Computed values

With r2SCAN+U, we obtain for Ni2Pd3O8 (space group #12) an n-type DOS effective mass of 5.6 m_e, a conduction-band effective DOS at 300 K of 3.3e+20 cm⁻³, a spacing of the two lowest conduction bands in the spin channel of the CBM of 0.43 eV, an effective mass of holes of 3.0 m_e, a m_dh* of 3.1 m_e and an effective density of states in the valence band at 300 K of 1.4e+20 cm⁻³. With r2SCAN meta-GGA, we obtain for Ca2Ni3CuSn4 (space group P-4m2) a plasma energy of 4.85 eV, a r.m.s. Fermi speed of 6.09 ×10⁵ m/s, a resistivity–mean free path product (ρλ) of 13.4 ×10⁻¹⁶ Ω m², a plasma frequency along the direction where it is lowest of 4.04 eV, a Drude plasma energy (maximum over directions) of 5.20 eV and a resistivity × MFP along the best axis of 11.0 ×10⁻¹⁶ Ω m². Calculations on C8H12Ag2N4O6S (space group #15) with HSE06 hybrid DFT yield a computed minimum vertical gap between the valence and conduction bands of 2.79 eV and a computed band gap with SOC of 2.64 eV. Calculations on FeCoAl2 (space group P4/mmm) with r2SCAN meta-GGA yield a Fe 3d partial density of states at the Fermi level per eV per Fe atom of 0.58, a Co 3d partial density of states at the Fermi level per eV per Co atom of 0.21 and an Al 3p partial density of states at the Fermi level per eV per Al atom of 0.089. Calculations on AuZnBi (space group #166) with r2SCAN+rVV10 yield a DOS at the Fermi level (SOC included) of 0.42 per eV per atom. With r2SCAN+rVV10, we obtain for Na2Cu2TiTe4 (space group C2/m) a heat of formation of -0.67 eV atom⁻¹. With r2SCAN meta-GGA, we obtain for BaSr3Sn2 (space group #26) a m_e* of 0.22 m_e. Calculations on AgCl4F (space group C2/c) with r2SCAN + spin-orbit coupling yield a SOC-corrected r2SCAN band gap of 1.55 eV. Calculations on La3AuC (space group #12) with r2SCAN meta-GGA yield a magnetization M of 0.00 μ_B/atom. With r2SCAN meta-GGA, we obtain for YMgZn10 (space group #47) an imaginary part of the interband dielectric function at 3 eV of 20 and an imaginary part of the interband dielectric function at 5 eV of 4.5. Calculations on La4AuGeO (space group #63) with r2SCAN meta-GGA yield a bare Drude plasma energy of 1.86 eV, a smallest principal Drude plasma energy ħω_p of 1.78 eV, a ħω of the lowest plasmon of 12.02 eV, a quasi-static Q_LSPR (−ε_1/ε_2) at 633 nm of 0.16, a solar absorptance of an opaque sample of 48 % and a luminous transmittance T_lum for a 10 nm thin film of 36 %. With r2SCAN meta-GGA, we obtain for Ca2Cu3GaAl4 (space group P-4m2) a 3p-projected electron count per Al site in the occupied bands of 2.6 and a barycentre of the filled part of the Al 3p band referenced to the Fermi energy of -2.71 eV. Calculations on RbNa2RhH6 (space group P-3m1) with r2SCAN meta-GGA yield a mean Bader effective charge Q_B of Rb of 0.83 e, a mean Bader effective charge Q_B of Na of 0.85 e, a mean Bader effective charge Q_B of Rh of 0.06 e and a mean Bader effective charge Q_B of H of -0.43 e. With r2SCAN meta-GGA, we obtain for Y3Cu3Al (space group C2/m) a 4d-projected electron count per Y site in the occupied bands of 2.1, a barycentre of the filled part of the Y 4d band referenced to the Fermi energy of -1.82 eV, a 3d-projected electron count per Cu site in the occupied bands of 9.7, a barycentre of the filled part of the Cu 3d band referenced to the Fermi energy of -3.37 eV, a 3p-projected electron count per Al site in the occupied bands of 2.6 and a barycentre of the filled part of the Al 3p band referenced to the Fermi energy of -2.51 eV. With r2SCAN meta-GGA, we obtain for ZnMnInS4 (space group #74) a mean atomic volume of 20.0 Å³ per atom. Calculations on orthorhombic Mo2C with r2SCAN meta-GGA yield a V_zz(Mo) of -6.13 ×10²¹ V/m², an EFG asymmetry (Mo) of 0.54, a size of the Mo NMR quadrupolar coupling C_Q of 3.26 MHz, a Mo NQR frequency ν_NQR (highest line) of 0.930 MHz, a V_zz(C) of -0.25 ×10²¹ V/m² and an EFG asymmetry (C) of 0.59. With r2SCAN meta-GGA, we obtain for LaNiSi2 (space group #63) a R(450 nm) of 44 %, a R(550 nm) of 46 %, a R(633 nm) of 49 % and a R(650 nm) of 49 %. With r2SCAN+rVV10, we obtain for Ca2ScZrBi4 (space group #10) a mean imaginary part of the interband dielectric function from 800 to 2500 nm of 18. Calculations on NbPdAu (space group #62) with r2SCAN meta-GGA yield a size of the Pd NMR quadrupolar coupling C_Q of 48.2 MHz and a Pd NQR frequency ν_NQR (highest line) of 14.3 MHz. Calculations on EuNi2SiP (space group #107) with r2SCAN meta-GGA yield a size of the Ni NMR quadrupolar coupling C_Q of 4.19 MHz, a Ni NQR frequency ν_NQR (highest line) of 2.09 MHz, a V_zz(Si) of 3.67 ×10²¹ V/m², an EFG asymmetry (Si) of 0.01, a V_zz(P) of 5.09 ×10²¹ V/m² and an EFG asymmetry (P) of 0.01. Calculations on MoFeSb (space group #216) with r2SCAN meta-GGA yield a mean atomic volume of 16.7 Å³ per atom. Calculations on Ba2PtTiO6 (space group #225) with r2SCAN + spin-orbit coupling yield a valence-band spin splitting of 0.00 meV, a spin-splitting parameter α of the valence band of 0.00 eV Å, a spin-orbit-induced spin splitting in the conduction band of 0.00 meV and a conduction band spin splitting parameter α_c of 0.00 eV Å. With r2SCAN meta-GGA, we obtain for SrCu(SeO4)2 (space group P-1) a mean atomic volume of 12.9 Å³ per atom. Calculations on OsIBr3 (space group Cc) with r2SCAN+rVV10 yield a mean atomic volume of 29.5 Å³ per atom.